Computed values

Task: estimate the DFT-PBEsol result for rhombohedral YPdGe$_{2}$ (space group R$\bar{3}$m).
Answer: near-Fermi-level density of states (DOS, window half-width ≈ 0.2 eV) 0.375 states/eV per atom, avg. Fermi velocity v$_{F}$ 5.739 10⁵ m/s, Hill shear modulus 36.81 GPa, Young's modulus E in the Hill approximation 98.98 GPa, elastic stiffness c11 189.8 GPa and elastic stiffness c12 93.82 GPa

Q: What does DFT (LDA) give for monoclinic Na$_{2}$YScS$_{4}$ (space group P2/m)?
A: The hole eff. mass (directional harmonic avg.) is 0.487 m_0.

Task: estimate the DFT-r2SCAN result for tetragonal Au$_{2}$InAl$_{3}$ (space group P$\bar{4}$m2).
Answer: near-Fermi-level density of states (DOS, window half-width ≈ 0.2 eV) 0.279 states/eV per atom, Drude ħω_p (rms average over x, y and z) 7.451 eV, intraband plasma energy for polarisation parallel to the basal plane 7.568 eV, bare c-axis plasma frequency ω$_{p}$,c 7.211 eV, product of resistivity and electron mean free path, averaged over directions 11.01 10⁻¹⁶ Ω m² and ρ$_{0λ}$ within the basal plane 10.79 10⁻¹⁶ Ω m²

Q: What does DFT-r2SCAN give for orthorhombic CrCu$_{3}$Te$_{2}$Se$_{2}$ (space group Cmm2)?
A: The average volume per atom is 24.0 Å^3/atom.

Q: What does r2SCAN+D3(BJ) give for 1T-TiSe$_{2}$ (space group P$\bar{3}$m1) (ε_[1$\bar{1}$00] = -2.4%, uniaxial)?
A: The ⟨ε$_{⊥}$⟩ is 0.572 %.

Q: What does DFT-PBEsol give for monoclinic K$_{2}$H$_{2}$SSe (space group Pm)?
A: The compression modulus is 15 GPa.

Task: estimate the DFT-PBEsol result for rhombohedral Mg$_{2}$CdSnS$_{4}$ (space group R3m) (with the lattice vectors of Mg$_{2}$CdZnS$_{4}$) (remark: without LO-TO splitting).
Answer: ω$_{max}$(Γ) 382 1/cm

Q: What does DFT-PBEsol give for rhombohedral Sr$_{3}$Sc$_{4}$O$_{9}$ (space group R3) (remark: without LO-TO splitting)?
A: The ω$_{max}$(Γ) is 720 1/cm.

Task: estimate the SevenNet-l3i5 (machine-learned potential) result for GaAl3BSb5 (space group R3m).
Answer: softest optical mode frequency at q = 0 (negative if unstable) 31.16 1/cm

Task: estimate the DFT-r2SCAN result for Sc2CuAgSe4 (space group Cm) (at 6 GPa) (remark: doubtful).
Answer: relative permittivity ε$_{r}$ (electronic contribution, averaged over directions) 10.19 and static refractive index n(0) averaged over directions 3.191

Task: estimate the DFT-r2SCAN result for hexagonal Li$_{5}$Pd (space group P$\bar{6}$2m) (remark: without LO-TO splitting).
Answer: ω$_{max}$(Γ) 430 1/cm

Q: What does DFT-HSE06 give for tetragonal Ca$_{4}$SnAs (space group P4/mmm) (remark: doubtful: it includes the strain energy of another functional's geometry)?
A: The formation energy from the elements is -0.83 eV/atom.

Q: What does DFT-r2SCAN give for Cd3ZnTe3S (space group Pmm2)?
A: The hole eff. mass (directional harmonic avg.) is 0.501 m_0, the maximum zone-centre phonon frequency ω$_{max}$ of the modelled cell is 256.0 1/cm and the energy relative to the composition-weighted average of Cd$_{3}$ZnS$_{4}$ and Cd$_{3}$ZnTe$_{4}$ in their Pmm2 forms is 38.33 meV per atom.

Task: estimate the rVV10 result for rhombohedral Nb$_{3}$SeS$_{5}$ (space group R3) (remark: without LO-TO splitting).
Answer: ω$_{max}$(Γ) 367 1/cm

Q: What does MACE-MPA-0+D3(BJ) (machine-learned potential) give for monoclinic ZnSeF (space group C2) ((001)-plane biaxial strain: +2.4%, cell clamped out of plane) (remark: without LO-TO splitting)?
A: The ω$_{max}$(Γ) is 429 1/cm.

Task: estimate the PBEsol+DMFT result for VMoO2 (space group R-3m).
Answer: max. long-lived d moment (PM state) 0.531 μB, max. instantaneous d moment 1.790 μB and mass enhancement factor 1.571